Calculated properties

We ran HSE on Ge on Si's site next to interstitial O in alpha-quartz SiO2 (P3221) (charge +2, spin 1, about C1 symmetry, nucleus: O with 1 O at 1.22 Å and 1 Si at 1.93 Å, 1.22 Å from the atom with the most spin) and found that its principal component of A(¹⁷O) with the smallest absolute value is 26.0 MHz, its ¹⁷O A-tensor eigenvalue of intermediate magnitude is -59.9 MHz, its ¹⁷O A-tensor eigenvalue of largest magnitude is -91.7 MHz and its core contribution to the ¹⁷O Fermi contact term is 54.1 MHz.